DFT results

| compound | space group | system | theory | remark | work function φ [eV] |
|---|---|---|---|---|---|
| Fe2Rh3Cu | P-3m1 | (10-10) surface, 7.2 Å film | r2SCAN meta-GGA | doubtful | 4.5 |